Calculated properties

We ran r²SCAN on MnFe2Si [Fm-3m, cubic] (ε_[001] = +1.5%, uniaxial) (remark: without LO-TO splitting) and found that its highest zone-center phonon frequency is 350 cm⁻¹.